Simulation summary

Task: estimate the DFT (PBEsol) result for Sn5C4Ge in I-4.
Answer: hole mass (harmonic mean over directions) 0.079 m_e, shear modulus (Hill average) 69.62 GPa, Young's modulus (Hill average) 172.2 GPa, elastic constant C11 186.1 GPa and elastic constant C12 61.61 GPa

Task: estimate the vdW-DF2 result for AlGa3O4F4 in P-6m2.
Answer: hole mass (harmonic mean over directions) 2.628 m_e, shear modulus (Hill average) 60.81 GPa, Young's modulus (Hill average) 159.4 GPa, elastic constant C11 237.7 GPa, elastic constant C12 146.4 GPa and elastic constant C13 34.04 GPa

Task: estimate the EV93 result for MgHg4S4Se in R3m.
Answer: hole mass (harmonic mean over directions) 0.181 m_e

Q: What does DFT (r2SCAN) give for ZrHgSe2 in R3m?
A: The hole mass (harmonic mean over directions) is 1.033 m_e.

Task: estimate the OFR2 result for Sr2CN2ClBr in Cm (remark: doubtful).
Answer: hole mass (harmonic mean over directions) 1.835 m_e

Q: What does r²SCAN+rVV10 give for Y2In2AlN5 in R-3m?
A: The hole mass (harmonic mean over directions) is 0.631 m_e.

Task: estimate the hybrid DFT (HSE06) result for Al4GaN3O3 in Pmm2.
Answer: hole mass (harmonic mean over directions) 0.879 m_e, shear modulus (Hill average) 69.36 GPa, Young's modulus (Hill average) 177.3 GPa, highest zone-centre vibration of the computed cell 1033 cm⁻¹, energy of mixing from Al5N3O3 and Ga5N3O3 in the Pmm2 structure -39.24 meV/atom and Poisson's ratio (Hill average) 0.278

Task: estimate the r²SCAN+D3(BJ)-ATM result for LaAu2InO4 in P-3m1 (remark: doubtful).
Answer: hole mass (harmonic mean over directions) 0.728 m_e

Task: estimate the revTPSS result for LiMgZrAu in F-43m (remark: doubtful: the gap is so narrow that the bands may be inverted).
Answer: hole mass (harmonic mean over directions) 0.244 m_e

Task: estimate the mBJ result for Li4ZnN2 in R-3m.
Answer: hole mass (harmonic mean over directions) 1.341 m_e

Q: What does DFT (PBEsol) give for SrYScTe4 in P2/m?
A: The hole mass (harmonic mean over directions) is 0.288 m_e, the shear modulus (Hill average) is 20.35 GPa, the Young's modulus (Hill average) is 51.00 GPa, the highest zone-centre vibration of the computed cell is 222.7 cm⁻¹, the energy of mixing from SrY2Te4 and SrSc2Te4 in the P2/m structure is 7.165 meV/atom and the Poisson's ratio (Hill average) is 0.253.

Q: What does DFT (LDA) give for Cs2KNaOAt2 in Immm (remark: doubtful)?
A: The hole mass (harmonic mean over directions) is 2.118 m_e.

Task: estimate the r²SCAN+D3(BJ)-ATM result for RbLiI2 in Immm (remark: doubtful).
Answer: hole mass (harmonic mean over directions) 0.967 m_e

Q: What does r²SCAN+rVV10 give for SnB2O3H2 in P31m?
A: The hole mass (harmonic mean over directions) is 0.521 m_e.

Task: estimate the r²SCAN+D3(BJ)-ATM result for ScNbO4 in C2/m (remark: doubtful).
Answer: hole mass (harmonic mean over directions) 5.633 m_e

Task: estimate the HSEsol result for Sn2Si7Ge in Cm.
Answer: hole mass (harmonic mean over directions) 0.184 m_e and energy of mixing from SnSi4 and SnGe4 in the C2/m structure 5.504 meV/atom